According to r2SCAN+rVV10, interstitial H in Lu2NiSb2 (space group I-42d) has a H binding energy (one added atom) of -0.61 eV, a V(host + one H atom) − V(host) of 1.9 Å^3 and a ΔM_tot of the cell on adding one H atom of 0.00 μB.